Calculated properties

At the Boltzmann equation in r²SCAN+U level, Cr₂NiGeO₆ (space group R3) (temperature: 300) (remark: without scattering by spins) shows a mean lattice thermal conductivity in r2SCAN+U at 300 K of 23.7 W/(m K), a lattice thermal conductivity in its worst direction at 300 K by the Boltzmann equation in r2SCAN+U of 23.61 W/(m K) and a ratio of the best direction's lattice thermal conductivity to the worst's at 300 K by the Boltzmann equation in r2SCAN+U of 1.02. At the r²SCAN+rVV10 level, Al₂GaZn (space group R3m) shows a formation energy of 0.1 eV per atom.